Computed values

SCAN run on Ni3Au [Pm-3m] finished: formation energy = 0.06 eV per atom
HSE12s run on LuNaSe2 [R-3m] finished: calculated band gap = 2.82 eV
MACE-MPA-0+D3(BJ) (machine-learned potential) run on NbBaSbO6 [Cm] finished: bulk modulus = 77 GPa
GGA-PBEsol run on WMoNi2Ge4Si4 [C222] finished: lowest optical phonon at the zone centre (negative if imaginary) = -147.8 cm⁻¹
r²SCAN run on AuNb2B2 [Cmmm] finished: calculated band gap = 0.00 eV
PET-MAD-S 1.6 (machine-learned potential) run on Ca3NF3 [Pm-3m] finished: bulk modulus = 82 GPa
DFT-LDA run on Ca2SrS3 [P-3m1], at the lattice parameters of SrCa2Se3 finished: calculated band gap = 2.30 eV
r²SCAN run on PtCuCa2N [P4/mmm] finished: bulk modulus = 88 GPa
r²SCAN run on CdPb3S2Se2 [R3m], +3.6% shear, axes [11-20] and [1-100] (remark: without LO-TO splitting) finished: highest zone-center phonon frequency = 237 cm⁻¹
HSE run on SrPbSSe [R3m] finished: calculated smallest direct gap = 2.303 eV, hole mass (harmonic mean over directions) = 0.379 m_e
DFT-LDA run on TiPt2In [P4/mmm], on the lattice of ScPt2In finished: density of states within about 0.2 eV of the Fermi level = 0.712 states/eV per atom, mean Fermi velocity = 3.322 10⁵ m/s
DFT-LDA run on Sr2Ca2Bi2S [I4/mmm] finished: volume = 31.8 Å³ per atom